Q: What does DFT-LDA give for GeSi5 (No. 12) (under uniaxial strain of -4.5% in the [010] direction, other dimensions fixed)?
A: The calculated band-gap energy is 0.0 eV.

Task: estimate the DFT-LDA result for SnO2 (P3121).
Answer: calculated band-gap energy 1.2 eV
In experiments on SnO2 (rutile, P42/mnm), the band gap is 3.5 eV.

Q: What does rVV10 give for Mo3CrS4Se4 (No. 156)?
A: The B0 is 53 GPa.

Task: estimate the GGA-PBE result for low quartz (silicon dioxide) (biaxially strained by +2% in the (0001) plane).
Answer: perpendicular strain ε⊥ along the (0001) normal -0.418 %

Q: What does GGA-PBEsol give for CuNi3In2 (No. 187) (biaxially strained by +0.5% in the (0001) plane) (remark: doubtful)?
A: The perpendicular strain ε⊥ along the (0001) normal is -0.270 %.

Q: What does optB88-vdW give for BiSbSTe2 (R3m) (remark: without LO-TO splitting)?
A: The highest phonon wavenumber at q = 0 (without LO–TO splitting) is 188 1/cm.

Task: estimate the GGA-PBE result for Cd5Hg2SeTe6 (Imm2) (+2% biaxial strain in the (001) plane).
Answer: volume per atom 36 Å³/atom

Q: What does GLLB-SC give for magnesia (No. 225)?
A: The hole conductivity effective mass (directional harmonic mean) is 1.065 m_e.

Q: What does GGA-PBEsol give for tungsten trisulphide (No. 130)?
A: The unit-cell parameter a is 5.791 Å, the lattice parameter c is 11.43 Å, the density is 4.851 g/cm^3, the ⟨dNN⟩ is 2.196 Å, the distance from sulfur to the closest atom in its first coordination shell is 2.113 Å and the distance from sulfur to the furthest atom in its first coordination sphere is 2.324 Å.

Task: estimate the PBE+D3(BJ) result for HfSSe (No. 156) (pressure: 0.5 GPa).
Answer: volume per atom 23 Å³/atom

Q: What does HSE06@PBE give for CdZnGa4O8 (No. 216) (biaxially strained by -1.2% in the (110) plane)?
A: The calculated band-gap energy is 3.6 eV.

Task: estimate the AM05 result for ScAlO3 (R-3c) (at 5 GPa) (remark: doubtful: the differences between the cells may be largely numerical noise or rounding).
Answer: electron band mass 2.03 m_e

Q: What does DFT-LDA give for Cd2STe (No. 115)?
A: The volume per atom is 29 Å³/atom.

Task: estimate the GGA-PBEsol result for CsAgF3 (No. 140) (biaxially strained by +2.4% in the (001) plane).
Answer: DOS within ~0.2 eV of EF 0.215 states/eV per atom, strain energy 2.586 meV per atom and half-trace of the in-plane stress tensor (compression negative) 1.000 GPa

Task: estimate the GGA-PBEsol result for ZrN (P63/mmc) (-0.5% uniaxial strain along [0001]) (remark: without LO-TO splitting).
Answer: highest phonon wavenumber at q = 0 (without LO–TO splitting) 466 1/cm

Q: What does GGA-PBEsol give for NdSb (I4/mmm) (+1.5% shear strain between [100] and [001])?
A: The ⟨dNN⟩ is 3.152 Å, the distance from antimony to the closest atom in its first coordination shell is 3.152 Å and the distance from antimony to the furthest atom in its first coordination sphere is 3.158 Å.